Simulation summary

## Ta2CN in Cmc21, #36, (110) slab, 12.4 Å film
r²SCAN+SOC results
work function: 2.97 eV

## Pt3TaTeSe7 in Pm, #6, two-dimensional structure, 2 layers
rVV10 results
remark: doubtful
work function: 4.93 eV

## CrMnSe4, v_{Mn}⁰ in a sheet, 36-atom cell
DFT-PBEsol results
work function: 5.44 eV

## Sc4Ru3Co in I4/mmm, #139, (100) slab, 11.1 Å film
r²SCAN+rVV10 results
work function: 4.11 eV

## Ti2TaW2Mo4 in C2/m, (001) surface, 13.4 Å film
r²SCAN+SOC results
work function: 4.59 eV

## RhNi3 in Pmmn, #59, (100) slab, 8.2 Å film
DFT-HSE06 results
remark: doubtful: the run may have ended in a false, metastable or unconverged electronic or spin state
work function: 4.40 eV

## strontium digermanide (SrGe2) in R-3m, #166, (11-20) slab, 4.1 Å film
PBEsol+D3(BJ) results
work function: 2.92 eV

## Ta4Mo3 in C2/m, #12, (100) slab, 5.1 Å film
optB86b-vdW results
work function: 4.39 eV

## Sc2Co3Ga in P63/mmc, (10-10) surface, 12.9 Å film
DFT-r2SCAN results
work function: 3.54 eV

## La2RhPtP2 in P-6m2, #187, (11-20) slab, 8.3 Å film
DFT-HSE06 results
remark: doubtful
work function: 3.68 eV

## TaAu4 in I4/mmm, #139, (110) slab, 8.2 Å film
DFT-PBEsol results
work function: 4.88 eV

## Pd4NiIn5 in P4/mmm, #123, (110) slab, 4.5 Å film
DFT-r2SCAN results
work function: 4.49 eV

## IrPtGe4, (110)-cut slab, about 8 Å thick, with Pd for the outermost Ir
HSEsol results
work function: 4.91 eV

## Mg4MnPd5 in P4/mmm, (110) surface, 8.5 Å film
DFT-PBEsol results
remark: not the ground state
work function: 4.13 eV

## Pt5Ni4 in C2/m, (001) surface, 7.6 Å film
DFT-HSE06 results
work function: 4.73 eV

## PdAg4Sn in C2/m, #12, (010) slab, 8.5 Å film
mBEEF results
work function: 4.51 eV

## PtZn3 in I4/mmm, #139, (100) slab, 7.5 Å film
DFT-r2SCAN results
remark: doubtful
work function: 4.50 eV

## copper germanium telluride (Cu2GeTe3), (010)-cut slab, about 13 Å thick, with Se for the outermost Te
BEEF-vdW results
work function: 4.88 eV

## CaAg2In in Fm-3m, #225, (110) slab, 4.9 Å film
DFT-PBEsol results
remark: doubtful
work function: 3.19 eV

## NiCuS4, Cl_{S} (site 2 of 2) in a sheet, 1 in 24
HSE12 results
work function: 5.50 eV

## SrZrPd2 in P4/mmm, (110) surface, 9.6 Å film
mBEEF results
work function: 2.92 eV

## GdCo2B2 in I4/mmm, #139, (101) slab, 9.9 Å film
PBEsol+U results
work function: 4.86 eV

## TiNbC in R3m, #160, (11-20) slab, 6.2 Å film
AM05 results
work function: 2.82 eV

## Zr6C3N2 in C2/m, #12, (110) slab, 4.7 Å film
DFT-r2SCAN results
work function: 2.96 eV

## Bi2AsTe in R-3m, (10-10) surface, 7.8 Å film
DFT-PBEsol results
work function: 4.30 eV

## Na2PtS2 in Cmc21, #36, (100) slab, 5.3 Å film
r²SCAN+rVV10 results
work function: 4.36 eV

## Y2Ge3 in Immm, #71, (001) slab, 4.2 Å film
optB88-vdW results
work function: 1.78 eV

## HfPdCuIn in F-43m, #216, (110) slab, 9.1 Å film
DFT-HSE06 results
work function: 4.25 eV

## TaW4 in I4/m, #87, (100) slab, 10.7 Å film
DFT-HSE06 results
work function: 4.39 eV

## Rh4CoNi5 in C2/m, #12, (100) slab, 6.4 Å film
r²SCAN+rVV10 results
work function: 4.65 eV

## magnesium germanide (Mg2Ge) in P-62m, #189, (10-10) slab, 6.2 Å film
MS-B86bl results
work function: 3.83 eV

## Sc5MoN6 in C2/m, #12, (010) slab, 9.3 Å film
DFT-r2SCAN results
work function: 2.47 eV